PBEsol+D3 run on In3Se2S [No. 8], two-dimensional structure, 1-layer (remark: doubtful) finished: hole effective mass (harmonic mean over directions) = 4.195 m_e
PBE+D4 run on SrSi2 [No. 62], neutral Sr-site vacancy (9-fold site), supercell of 24 atoms, under silicon-rich conditions (remark: doubtful: it includes the strain energy of another functional's geometry) finished: E_form = 3.56 eV